formula, system, functional, isotropic ¹⁴N hyperfine coupling a [MHz], axial ¹⁴N hyperfine coupling b (A∥ = a + 2b) [MHz], net spin on the atom (in its Voronoi cell) [electrons], net s spin on the atom (in its PAW sphere) [electrons], net p spin on the atom (in its PAW sphere) [electrons]
w-aluminium nitride, "Si-for-Al substitution paired with a N vacancy (Si_Al–V_N), charge -3, spin 1/2, about Cs symmetry, nucleus: N with 3 Al at 1.80 to 1.82 Å, 2.66 Å from the atom with the most spin, mean of 2 alike", HSE06, 27.1, 4.54, 0.094, 0.010, 0.061